{"formula": "ScSb3Se4TeS", "sg": "Pm", "xc": "r2SCAN+D3(BJ)", "heat of formation [eV atom⁻¹]": -0.64}
{"formula": "TaTi2Mo3Al2", "sg": "C2", "xc": "SevenNet-l3i5 (machine-learned potential)", "heat of formation [eV atom⁻¹]": -0.32}
{"formula": "InGa4AlP6", "sg": "P3m1", "xc": "hybrid DFT (HSE06)", "heat of formation [eV atom⁻¹]": -0.51}
{"formula": "LiAgTeBr6", "sg": "R3", "xc": "r2SCAN+rVV10", "heat of formation [eV atom⁻¹]": -0.91}
{"formula": "Li2Cd2PSb", "sg": "R3m", "xc": "PBEsol+D3", "remark": "doubtful: it includes the strain energy of another functional's geometry", "heat of formation [eV atom⁻¹]": -0.40}
{"formula": "CdZn2S3", "sg": "Imm2", "xc": "DFT (LDA)", "heat of formation [eV atom⁻¹]": -0.83}
{"formula": "Zr2N", "sg": "R-3m", "xc": "DFT (LDA)", "heat of formation [eV atom⁻¹]": -1.48}
{"formula": "TiVCu2Ge4", "sg": "P4mm", "xc": "DFT (r2SCAN)", "heat of formation [eV atom⁻¹]": -0.22}
{"formula": "tribarium tungstate", "sg": "C2/m", "xc": "r2SCAN+D3(BJ)-ATM", "remark": "doubtful: it includes the strain energy of another functional's geometry", "heat of formation [eV atom⁻¹]": -2.95}
{"formula": "Zr2AgZn", "sg": "P4/mmm", "xc": "RPA@r2SCAN", "heat of formation [eV atom⁻¹]": -0.13}
{"formula": "Sr4CaTe5", "sg": "I4/mmm", "xc": "PET-OMat-S (machine-learned potential)", "heat of formation [eV atom⁻¹]": -1.72}
{"formula": "MgCdCuInSe4", "sg": "Cm", "xc": "optB88-vdW", "heat of formation [eV atom⁻¹]": -0.68}
{"formula": "Cr3VCN", "sg": "Imm2", "xc": "DFT (LDA)", "remark": "doubtful: it includes the strain energy of another functional's geometry", "heat of formation [eV atom⁻¹]": -0.39}
{"formula": "CuSiO3", "sg": "Pmma", "xc": "DFT (r2SCAN)", "remark": "not the ground state; doubtful: it includes the strain energy of another functional's geometry", "heat of formation [eV atom⁻¹]": -2.09}
{"formula": "CsZn2", "sg": "Imma", "xc": "DFT-PBEsol", "heat of formation [eV atom⁻¹]": 0.19}
{"formula": "SnGe2SSeTe", "sg": "Cm", "xc": "DFT-PBEsol", "heat of formation [eV atom⁻¹]": -0.25}
{"formula": "AgSi", "sg": "Immm", "xc": "r2SCAN+SOC", "heat of formation [eV atom⁻¹]": 0.30}
{"formula": "Ca2SiTe4", "sg": "I-42m", "xc": "DFT-PBEsol", "heat of formation [eV atom⁻¹]": -0.74}
{"formula": "MgCd2SbClI2", "sg": "Pm", "xc": "DFT-PBEsol", "heat of formation [eV atom⁻¹]": -0.71}
{"formula": "Hg6BeS2Se5", "sg": "R3m", "xc": "MACE-MPA-0+D3(BJ) (machine-learned potential)", "heat of formation [eV atom⁻¹]": -0.22}
{"formula": "VAu3", "sg": "P4/nmm", "xc": "hybrid DFT (HSE06)", "heat of formation [eV atom⁻¹]": 0.02}
{"formula": "RuWO5", "sg": "I4mm", "xc": "hybrid DFT (HSE06)", "remark": "doubtful", "heat of formation [eV atom⁻¹]": -1.31}
{"formula": "Cs3Rb3H3Br2Cl", "sg": "Cm", "xc": "DFT (r2SCAN)", "heat of formation [eV atom⁻¹]": -1.18}
{"formula": "CaRhN", "sg": "P4/mmm", "xc": "RPA@r2SCAN", "heat of formation [eV atom⁻¹]": -0.55}
{"formula": "TaTiSi2C4", "sg": "P3m1", "xc": "MACE-MPA-0 (machine-learned potential)", "heat of formation [eV atom⁻¹]": -0.14}
{"formula": "Ga2AsN", "sg": "Cm", "xc": "DFT-PBEsol", "heat of formation [eV atom⁻¹]": -0.27}
{"formula": "beta-copper mercury iodide", "sg": "I-42m", "xc": "SevenNet-l3i5 (machine-learned potential)", "heat of formation [eV atom⁻¹]": -0.34}
{"formula": "Zr2NbCo2", "sg": "Immm", "xc": "rVV10", "remark": "doubtful: it includes the strain energy of another functional's geometry", "heat of formation [eV atom⁻¹]": -0.24}
{"formula": "Na2BrCl", "sg": "Cmmm", "xc": "hybrid DFT (HSE06)", "heat of formation [eV atom⁻¹]": -1.78}
{"formula": "HfV4Se10", "sg": "P-3m1", "xc": "rVV10", "heat of formation [eV atom⁻¹]": -0.73}
{"formula": "SrCaCl2Br2", "sg": "P-1", "xc": "DFT-PBEsol", "heat of formation [eV atom⁻¹]": -2.37}
{"formula": "Ba4SrTe5", "sg": "I4/mmm", "xc": "rSCAN", "remark": "doubtful: it includes the strain energy of another functional's geometry", "heat of formation [eV atom⁻¹]": -2.06}